Computed values

r2SCAN+rVV10 predicts that C12H14N2S6 [P-1] has an n-type DOS effective mass of 7.2 m0, a conduction band effective density of states Nc at 300 K of 4.8e+20 per cm³, a splitting between the lowest and second-lowest conduction bands of 1.55 eV, an effective hole mass of 3.8 m0, an effective hole mass for density of states calculations of 5.1 m0 and an effective valence band density of states (300 K) of 2.9e+20 per cm³.
r2SCAN+rVV10 predicts that Tl3Sb2AsTe6 [C2/m] has an n-type DOS effective mass of 0.11 m0, a conduction band effective density of states Nc at 300 K of 9.7e+17 per cm³, a splitting between the lowest and second-lowest conduction bands of 0.46 eV, an effective hole mass of 0.17 m0, an effective hole mass for density of states calculations of 0.15 m0 and an effective valence band density of states (300 K) of 1.4e+18 per cm³.
r2SCAN meta-GGA predicts that melilite-type Eu2MgSi2O7 has an n-type DOS effective mass of 0.33 m0, a conduction band effective density of states Nc at 300 K of 4.7e+18 per cm³, an energy separation to the next conduction band of the same spin of 1.45 eV, an energy distance to the bottom of the conduction band of opposite spin of 0.29 eV and a ΔE to next VB (same spin) of 0.00 eV.
r2SCAN+U gives Ba3CoSb2O9 [P63/mmc] an n-type DOS effective mass of 0.38 m0, a conduction band effective density of states Nc at 300 K of 5.8e+18 per cm³, an energy separation to the next conduction band of the same spin of 0.55 eV, an effective hole mass of 8.0 m0, an effective hole mass for density of states calculations of 9.0 m0 and an effective valence band density of states (300 K) of 6.8e+20 per cm³.
r2SCAN meta-GGA predicts that Bi2(CO3)3 [I213] has an n-type DOS effective mass of 3.9 m0, a conduction band effective density of states Nc at 300 K of 1.9e+20 per cm³, a splitting between the lowest and second-lowest conduction bands of 0.00 eV, an effective hole mass of 2.1 m0, an effective hole mass for density of states calculations of 2.2 m0 and an effective valence band density of states (300 K) of 8.1e+19 per cm³.
r2SCAN meta-GGA gives Y4CrOS6 [Pmn21] an n-type DOS effective mass of 2.6 m0, a conduction band effective density of states Nc at 300 K of 1e+20 per cm³, an energy separation to the next conduction band of the same spin of 0.00 eV, an energy distance to the bottom of the conduction band of opposite spin of 0.07 eV, an effective hole mass of 5.4 m0 and an effective hole mass for density of states calculations of 4.3 m0.
r2SCAN+rVV10 predicts that BaCaZnAs2 [Cmc21] has an n-type DOS effective mass of 0.45 m0, a conduction band effective density of states Nc at 300 K of 7.5e+18 per cm³, a splitting between the lowest and second-lowest conduction bands of 1.09 eV, an effective hole mass of 0.49 m0, an effective hole mass for density of states calculations of 0.83 m0 and an effective valence band density of states (300 K) of 1.9e+19 per cm³.
r2SCAN meta-GGA predicts that Rb2AgRhF6 [Fm-3m] has an n-type DOS effective mass of 2.1 m0, a conduction band effective density of states Nc at 300 K of 7.7e+19 per cm³, a splitting between the lowest and second-lowest conduction bands of 1.01 eV, an effective hole mass of 20 m0, an effective hole mass for density of states calculations of 30 m0 and an effective valence band density of states (300 K) of 4.2e+21 per cm³.
r2SCAN meta-GGA predicts that K2Zr(OH)6 [R-3] has an n-type DOS effective mass of 7.0 m0, a conduction band effective density of states Nc at 300 K of 4.6e+20 per cm³, a splitting between the lowest and second-lowest conduction bands of 0.00 eV, an effective hole mass of 8.2 m0, an effective hole mass for density of states calculations of 17 m0 and an effective valence band density of states (300 K) of 1.8e+21 per cm³.
r2SCAN meta-GGA gives NaAg2AsS4 [I-42m] an n-type DOS effective mass of 0.28 m0, a conduction band effective density of states Nc at 300 K of 3.7e+18 per cm³, a splitting between the lowest and second-lowest conduction bands of 1.68 eV, an effective hole mass of 0.94 m0, an effective hole mass for density of states calculations of 1.5 m0 and an effective valence band density of states (300 K) of 4.6e+19 per cm³.
r2SCAN meta-GGA predicts that PbPdP2O7 [Pnma] has an n-type DOS effective mass of 5.1 m0, a conduction band effective density of states Nc at 300 K of 2.9e+20 per cm³, a splitting between the lowest and second-lowest conduction bands of 0.00 eV, an effective hole mass of 1.0 m0, an effective hole mass for density of states calculations of 5.6 m0 and an effective valence band density of states (300 K) of 3.4e+20 per cm³.
r2SCAN meta-GGA gives alpha-Sn2P2O7 [P21/c] an n-type DOS effective mass of 1.4 m0, a conduction band effective density of states Nc at 300 K of 3.9e+19 per cm³, a splitting between the lowest and second-lowest conduction bands of 0.00 eV, an effective hole mass of 1.7 m0, an effective hole mass for density of states calculations of 2.7 m0 and an effective valence band density of states (300 K) of 1.1e+20 per cm³.